Simulation summary

At the DFT-HSE06 level, the rubidium thallium copper iodide RbTlCu2I4 (No. 23) shows a density of 4.570 g/cm³, a mean distance to the nearest neighbour of 2.731 Å, a lattice constant a of 8.452 Å, a lattice constant b of 8.994 Å, a lattice constant c of 8.838 Å and a mean distance from Cu to its 3 nearest neighbours of 2.581 Å.